Task: estimate the DFT (PBE) result for WP2 (Cmc21) (+1.2% biaxial strain in the (001) plane).
Answer: electronic DOS in a window of about ±0.2 eV centered on the Fermi energy 0.204 states/eV per atom, energy difference ΔE with respect to the unstrained lattice 5.136 meV atom⁻¹ and average in-plane stress (tensile positive) 4.552 GPa

Q: What does DFT (PBE) give for Nb2WCN2 (P3m1)?
A: The formation enthalpy is -0.8 eV/atom.